At the HSEsol level, ScHfNi4Al2 [P-6m2] shows an electronic DOS in a window of about ±0.2 eV centered on the Fermi energy of 0.555 states/eV per atom, a GH of 52.45 GPa, an E_Hill of 141.2 GPa, a C11 of 240.9 GPa, a C12 of 121.2 GPa and a C13 of 111.1 GPa.
According to PBEsol, Y2Hf2Rh3 [R-3m] has an electronic DOS in a window of about ±0.2 eV centered on the Fermi energy of 0.640 states/eV per atom.
According to r2SCAN, WC-type ruthenium monoboride (at 4.5 GPa) has an electronic DOS in a window of about ±0.2 eV centered on the Fermi energy of 0.254 states/eV per atom and a mean Fermi velocity ⟨vF⟩ of 7.129 10⁵ m/s.
At the HSE06 level, UCoGa5 [P4/mmm] (+3% uniaxial strain along [001]) shows an electronic DOS in a window of about ±0.2 eV centered on the Fermi energy of 0.287 states/eV per atom, a ΔE vs. the undeformed cell of 7.224 meV/atom and a uniaxial stress (tension positive) of 4.895 GPa.
At the PBEsol level, HfCoGa5 [P4/mmm] shows an electronic DOS in a window of about ±0.2 eV centered on the Fermi energy of 0.356 states/eV per atom.
At the PBEsol level, Rb2CuMnCl6 [P-3m1] shows an electronic DOS in a window of about ±0.2 eV centered on the Fermi energy of 0.424 states/eV per atom, an electron spin polarization in an energy window around EF of 97.72 % and a maximum local spin moment of 3.839 μB.
According to MGGAC, Ti2TaRh [Ama2] has an electronic DOS in a window of about ±0.2 eV centered on the Fermi energy of 1.019 states/eV per atom.
According to GAM, NiIr2Ge2 [P4/mbm] (at 5 GPa) has an electronic DOS in a window of about ±0.2 eV centered on the Fermi energy of 0.549 states/eV per atom.